ωB97X-D3(BJ) run on the gas-phase protolysis RhCl3 + HN(CH3)2 → Rh(N(CH3)2)Cl2 + HCl finished: H-Cl distance (new bond in the second product) = 1.28 Å, H-Cl Mayer bond order (new bond in the second product) = 0.99